DFT results

| compound | symmetry | system | functional | lowest optical phonon frequency at Γ (imaginary shown as negative) [cm⁻¹] |
|---|---|---|---|---|
| zinc-blende Si0.5Sn0.5 | - | ε_[111] = -1%, uniaxial | GFN1-xTB (tight binding) | 362.0 |
| ScRuGe2 | Fm-3m | - | SevenNet-0 (machine-learned potential) | -79.11 |
| RbLuSe2 | R-3m | ε_[0001] = -1.5%, uniaxial | PBEsol | 59.91 |
| IrCu | P-6m2 | biaxial ε∥ = +2.25%, (0001) plane | PET-OMat-S (machine-learned potential) | 90.62 |